Simulation summary

Compound  Space group  Case  Method  Remark  Result
Ge  P63/mmc  Sb on Ge's site at the I3 (T2) stacking fault on (0001), charge +1, relative to its site in the bulk  HSE06 on r2SCAN geometries (VASP)  not checked against measurements  E_seg (hexagonal stacking, 1.2 Å from the fault midplane) 0.007 eV; site energy ΔE in a cubic (ABC) stacking environment, 2.1 Å from the central plane of the planar defect 0.030 eV
SiC  P63mc  Al on C's site at the double Shockley stacking fault (6,2) on (0001), 4H polytype, Zhdanov numbers counted towards the Si face, charge -1, relative to its cubic site in the bulk on the polar fault's lower-energy side  PBEsol on rescaled r2SCAN geometries (VASP)  not checked against measurements; uncertain by about 0.01 eV from the potential step across the fault  site energy ΔE in a cubic stacking environment, 0.9 Å from the centre of the planar defect towards the cation-terminated face 0.063 eV; site energy at 1.6 Å from the fault center toward the anion face (cubic stacking) 0.129 eV; site energy ΔE in a cubic stacking environment, 3.5 Å from the centre of the planar defect towards the cation-terminated face 0.025 eV
As1 Ga1  F-43m  interstitial H at the (110) antiphase boundary, boundary laterally shifted from the ideal geometry, q = +1, referenced to the defect's lowest-energy bulk site  PBEsol on rescaled r2SCAN geometries (VASP)  not checked against measurements  relative energy of the site adjacent to 2 gallium atoms at a distance of 0.0 Å from the middle of the fault -0.638 eV
Si  Fd-3m  Ni in an interstitial site at the intrinsic (111) stacking fault, charge state 0, relative to its most stable bulk site  HSE06 on r2SCAN geometries (VASP)  not checked against measurements  relative energy of the site adjacent to 2 silicon atoms at a distance of 1.6 Å from the middle of the fault -0.257 eV